r2SCAN predicts that Zr4CoP in No. 124 has a density of 6.78 g/cm³, an energy above competing phases of 117 meV/atom, a cohesive energy of 5.76 eV/atom and a states at Fermi level of 0.88 per eV per atom. r²SCAN+U gives NaAgF2 in No. 194 a density of 4.69 g/cm³. r2SCAN gives NaPS3 in No. 9 a density of 2.05 g/cm³ and a cohesive energy of 3.35 eV/atom. In experiments on FeVO4 (phase not stated), the density is 3.65 g/cm³ (crystalline phase). r²SCAN+U gives FeVO4 in P21/c a density of 2.91 g/cm³ and an energy above competing phases of 23 meV/atom. r2SCAN gives Hf3TaC4 in No. 221 a density of 13.13 g/cm³, an energy above competing phases of 15 meV/atom, a cohesive energy of 8.19 eV/atom and a states at Fermi level of 0.18 per eV per atom. r²SCAN+rVV10 predicts that Ti2N2IF in No. 15 has a density of 4.16 g/cm³ and a cohesive energy of 5.60 eV/atom. r2SCAN predicts that GaAl(PO4)2 in No. 5 has a density of 2.78 g/cm³, an energy above competing phases of 8 meV/atom and a cohesive energy of 5.57 eV/atom. PBE predicts that CaCo2B2 in No. 70 has a density of 4.90 g/cm³, an energy above competing phases of -8 meV/atom, a cohesive energy of 5.25 eV/atom and a states at Fermi level of 0.23 per eV per atom. r2SCAN predicts that Fe2CoGe in No. 216 has a density of 8.76 g/cm³, a cohesive energy of 4.58 eV/atom and a states at Fermi level of 0.674 per eV per atom. rev-vdW-DF2 gives Pt2TeCl2 in Imm2 a density of 8.57 g/cm³. r2SCAN gives Na6Si2O7 in P1 (no spin) a density of 2.65 g/cm³ and a cohesive energy of 4.73 eV/atom. PBE gives YZrF7 in No. 74 a density of 2.67 g/cm³, an energy above competing phases of 87 meV/atom and a cohesive energy of 5.89 eV/atom.